Computed values

Within GGA-PBE, Cu2InGaO4 (copper indium gallium oxide) (No. 164) (remark: doubtful) is found to have a mean electronic dielectric constant ε∞ of 5.637 and a directionally averaged long-wavelength refractive index of 2.374. In2NAs (No. 160) ((0001) plane strained biaxially by -3%, remaining dimensions unchanged) was studied in GGA-PBEsol, where its electronic density of states near the Fermi level (within about 0.2 eV) equals 0.201 states/eV per atom and its mean carrier speed at the Fermi energy equals 3.815 10⁵ m/s.